compound & space group & case & theory & remark & result \\
\hline
MgGa$_{2}$Te$_{4}$ (magnesium gallium telluride) & Aem2, #39 & - & DFT (PBEsol) & doubtful & hole effective mass (harmonic mean over directions) 0.252 m₀ \\
Y$_{2}$MnS$_{4}$ (yttrium manganese sulfide) & Fd$\bar{3}$m, #227 & uniaxial [001] strain of +3% & DFT (PBEsol) & - & hole effective mass (harmonic mean over directions) 0.420 m₀; highest spin magnetic moment among all atomic sites 4.234 μB; MCA energy (positive for easy-axis anisotropy) -0.001 meV per atom; E$_{MCA}$/V (easy axis positive) -0.006 MJ/m³; μ$_{orb}$ of the most magnetic element 0.003 μB; strain energy E$_{s}$ 3.604 meV per atom \\
Ag2Rb5KBr4 & C2/m & -0.75% uniaxial strain along [100] & r2SCAN meta-GGA & doubtful & hole effective mass (harmonic mean over directions) 1.569 m₀ \\
HgZnSSe & P6$_{3}$mc, #186 & - & r2SCAN meta-GGA & - & hole effective mass (harmonic mean over directions) 0.197 m₀; median optical transition energy E$_{med}$ 4.674 eV \\
BiOF & R$\bar{3}$m, #166 & applied [1$\bar{1}$00]–[0001] shear of +1.5% & PBEsol+D3 & - & hole effective mass (harmonic mean over directions) 1.524 m₀; strain energy E$_{s}$ 0.440 meV per atom; stress in shear 0.626 GPa \\
MgZn$_{2}$HgSe$_{4}$ (magnesium zinc mercury selenide) & Ama2, #40 & - & DFT (PBEsol) & - & hole effective mass (harmonic mean over directions) 0.188 m₀; energy relative to the I$\bar{4}$ ordering 4.350 meV per atom \\
pyrite-type PtN$_{2}$ & - & -1.6% equibiaxial strain in (001) & DFT-LDA & doubtful & hole effective mass (harmonic mean over directions) 0.268 m₀ \\
InGaAl3Sb5 & Cm & - & r2SCAN meta-GGA & - & hole effective mass (harmonic mean over directions) 0.159 m₀ \\
BeGa$_{2}$Te$_{4}$ (beryllium gallium telluride) & I$\bar{4}$, #82 & +1% equibiaxial strain in (001) & GLLB-SC & - & hole effective mass (harmonic mean over directions) 0.270 m₀ \\
pyrite-type SiN$_{2}$ & - & (001) biaxial strain, ε$_{∥}$ = +2.4%, ε$_{⊥}$ = 0 & GFN1-xTB (tight binding) & doubtful & hole effective mass (harmonic mean over directions) 1.201 m₀ \\
NaCuCdS2 & P3m1 & at 4.5 GPa & r²SCAN+rVV10 & doubtful & hole effective mass (harmonic mean over directions) 0.381 m₀ \\
SrTlO$_{6}$Br & P312, #149 & - & r2SCAN meta-GGA & doubtful: two programs disagree under PBEsol & hole effective mass (harmonic mean over directions) 6.120 m₀ \\
ordered Sc$_{0.625}$Ga$_{0.375}$N & C222, #21 & - & DFT (PBEsol) & - & hole effective mass (harmonic mean over directions) 0.459 m₀; median optical transition energy E$_{med}$ 5.079 eV \\
KBe$_{4}$As$_{3}$ (potassium beryllium arsenide) & P4/mmm, #123 & - & AM05 & - & hole effective mass (harmonic mean over directions) 0.250 m₀ \\
C$_{6}$H$_{10}$Br$_{2}$N$_{2}$Pt & P2$_{1}$/c, #14 & - & optB88-vdW & doubtful & hole effective mass (harmonic mean over directions) 5.702 m₀ \\
KBa$_{2}$O$_{6}$I & R$\bar{3}$, #148 & +1.6% uniaxial deformation along [11$\bar{2}$0], cell otherwise fixed & DFT (PBEsol) & doubtful & hole effective mass (harmonic mean over directions) 2.225 m₀ \\
vacancy-ordered double perovskite Rb2PtCl6 & Fm-3m & - & DFT-LDA & - & hole effective mass (harmonic mean over directions) 2.644 m₀ \\
trigonal SrPbZn2O2S2 & P3m1, trigonal & - & vdW-DF-cx & - & hole effective mass (harmonic mean over directions) 1.357 m₀ \\
Cs$_{5}$AuO$_{2}$Se & P4/mmm, #123 & - & DFT (PBEsol) & doubtful & hole effective mass (harmonic mean over directions) 1.656 m₀ \\
tetragonal CHN & I4mm & - & optB86b-vdW & doubtful & hole effective mass (harmonic mean over directions) 2.749 m₀ \\
anticotunnite Li$_{2}$O & - & at 8 GPa & r2SCAN meta-GGA & - & hole effective mass (harmonic mean over directions) 1.541 m₀ \\
CBr$_{3}$F$_{3}$Ge & C2/m, #12 & - & rVV10 & - & hole effective mass (harmonic mean over directions) 1.845 m₀ \\
Pb$_{4}$Hf$_{3}$O$_{10}$ (lead hafnium oxide) & I4/mmm, #139 & - & mTASK & - & hole effective mass (harmonic mean over directions) 0.681 m₀ \\
C8H4N2S2 & P21/c & at 6 GPa & SG4 & - & hole effective mass (harmonic mean over directions) 1.686 m₀ \\